r2SCAN+D3(BJ)-ATM run on C16H12N8Te2 [P-1, triclinic] (remark: doubtful) finished: harmonic average of the effective mass of holes over crystal directions = 4.093 m_0
M06 run on CaPb2O5 [C2/c, monoclinic] finished: theoretical direct band gap = 2.500 eV
mBJ run on C7H3F2N [P2_1/m, monoclinic], P = 3 GPa finished: effective mass of electrons = 6.87 m_0
B3LYP run on AgBi3O6 [P2/m], on the lattice of CuBi3O6 finished: theoretical direct band gap = 2.017 eV
r2SCAN meta-GGA run on NaCrHfTe4 [Cm], spins alternating (001) planes finished: volume per atom = 31.4 Å^3/atom
TM run on ErPtO2 [R-3m, rhombohedral] (remark: doubtful) finished: density of states within about 0.2 eV of the Fermi energy = 0.527 states/eV per atom, mean carrier speed at the Fermi energy = 3.011 10⁵ m/s, spin polarisation in the vicinity of the Fermi level = -18.39 %
r2SCAN+rVV10 run on Ta3WSe8 [R-3m, rhombohedral] finished: formation enthalpy = -0.75 eV atom⁻¹
HSE06 hybrid DFT run on HfS2 (hafnium disulfide), 2D sheet finished: ionization energy = 6.99 eV
rev-vdW-DF2 run on PdTeO3 [P2_1/m, monoclinic] finished: softest optical mode frequency at q = 0 (negative if unstable) = 87.21 cm⁻¹, threshold energy for strong absorption (10 per micrometer) = 1.688 eV, reflectance R at λ = 589 nm = 28.47 %, index of refraction at 589 nm = 2.986, extinction coefficient κ (λ = 589 nm) = 0.900, index of refraction at 193 nm = 1.660
GW (G₀W₀@HSE06) run on GaInPAs [Pmm2, orthorhombic], P = 0.5 GPa finished: theoretical Eg = 1.40 eV
DD-r2SCANH run on NbSeBr2 [C2, monoclinic] finished: theoretical direct band gap = 1.947 eV
B1WC run on C20H18 [C2], +2.4% biaxial strain in the (001) plane finished: theoretical Eg = 4.04 eV
DFT (PBEsol) run on TiAl2 [Cmmm, orthorhombic], (100) biaxial strain, ε = +0.75% finished: density of states within about 0.2 eV of the Fermi energy = 0.441 states/eV per atom, strain energy = 1.237 meV atom⁻¹, ⟨σ∥⟩ (tension positive) = 1.670 GPa
r2SCAN meta-GGA run on Cd4Hg2SeSTe4 [C222, orthorhombic], (001) biaxial strain, ε = +1% finished: strain energy = 0.722 meV atom⁻¹, ⟨σ∥⟩ (tension positive) = 0.397 GPa
HSE06 hybrid DFT run on Mg2HfPb [P4/mmm] finished: second-order elastic constant C13 = 36.11 GPa, second-order elastic constant C33 = 110.5 GPa, second-order elastic constant C44 = 48.02 GPa, Poisson's ratio from the Hill-averaged bulk and shear moduli = 0.234, longitudinal sound velocity vl (polycrystalline) = 3.909 km/s, vt (polycrystal) = 2.302 km/s
DFT (PBEsol) run on Co3GaAl2 [I4/mmm, tetragonal], I4/mmm site ordering, fraction of unlike pairs = 67% finished: formation enthalpy = -0.54 eV atom⁻¹
DFT (PBEsol) run on Ni5Co2Sn [I4/mmm, tetragonal], P = 10 GPa finished: density of states within about 0.2 eV of the Fermi energy = 0.978 states/eV per atom, spin polarisation in the vicinity of the Fermi level = -49.59 %, largest atomic spin magnetic moment = 1.641 μB
rSCAN run on RhPtCuAl6 [P4mm, tetragonal] (remark: doubtful: it includes the strain energy of another functional's geometry) finished: formation enthalpy = -0.48 eV atom⁻¹
BLYP run on V3C [Cmcm, orthorhombic] finished: density of states within about 0.2 eV of the Fermi energy = 0.541 states/eV per atom
r2SCAN meta-GGA run on In3AlN3Sb [Pm, monoclinic] finished: mean radius of the first coordination shell around the indium site = 2.145 Å
r2SCAN+rVV10 run on GeSc2S2Te2 [Imm2] finished: volume per atom = 24.8 Å^3/atom
r2SCAN meta-GGA run on BeHgZn2Se4 [R3m], +2% uniaxial strain along [0001] finished: volume per atom = 23.1 Å^3/atom
rVV10 run on ZrCu4Al8 [I4/mmm] finished: density of states within about 0.4 eV of the Fermi energy = 0.364 states/eV per atom, arithmetic mean of the Voigt and Reuss shear moduli = 56.22 GPa, Young's modulus (Voigt–Reuss–Hill average) = 144.3 GPa, second-order elastic constant C11 = 185.8 GPa, second-order elastic constant C12 = 84.59 GPa, second-order elastic constant C13 = 65.42 GPa
r2SCAN meta-GGA run on SnHg2Zn2S5 [C222_1, orthorhombic] finished: ρ_calc = 5.493 g cm⁻³, mean nearest-neighbour distance = 2.447 Å, unit-cell edge length a = 5.903 Å, length of lattice vector b = 28.24 Å, lattice constant c = 5.882 Å, average distance from the Sn site to its 4 nearest neighbors = 2.765 Å
r2SCAN meta-GGA run on YNiGe2 [Cmcm, orthorhombic], (010) biaxial strain, ε = +3% finished: density of states within about 0.2 eV of the Fermi energy = 0.387 states/eV per atom, strain energy = 10.40 meV atom⁻¹, ⟨σ∥⟩ (tension positive) = 3.352 GPa
MACE-MPA-0 (machine-learned potential) run on Ba7ScBi2O2 [I4/mmm] finished: arithmetic mean of the Voigt and Reuss shear moduli = 11.79 GPa, Young's modulus (Voigt–Reuss–Hill average) = 29.35 GPa, second-order elastic constant C11 = 43.02 GPa, second-order elastic constant C12 = 15.93 GPa, second-order elastic constant C13 = 10.89 GPa, second-order elastic constant C33 = 22.24 GPa
MS2 run on MnNiTe2O8 [P-3m1, trigonal] finished: net spin moment = 0.25 μB per atom
LDA+U run on Ca2MnS3 [P-3m1, trigonal] (remark: not the ground state) finished: effective mass of electrons = 0.40 m_0
r2SCAN+SOC run on Sc4AgCu2Zn [R-3m, rhombohedral] finished: theoretical Eg = 0.00 eV
EAM (force field) run on Pd5Au [Cmmm, orthorhombic] finished: arithmetic mean of the Voigt and Reuss shear moduli = 43.19 GPa, Young's modulus (Voigt–Reuss–Hill average) = 120.2 GPa, Poisson's ratio from the Hill-averaged bulk and shear moduli = 0.392, longitudinal sound velocity vl (polycrystalline) = 4.260 km/s, vt (polycrystal) = 1.797 km/s, Debye temperature (elastic) = 244.8 K
HSE06 hybrid DFT run on Ce2CN2O2 [P-3m1, trigonal], in the unit cell of Yb2CN2O2 finished: net spin moment = 0.29 μB per atom
MS-PBEl run on ZrMo3S2Te6 [P3m1], on the lattice of TiMo3S2Te6 finished: density of states within about 0.4 eV of the Fermi energy = 0.374 states/eV per atom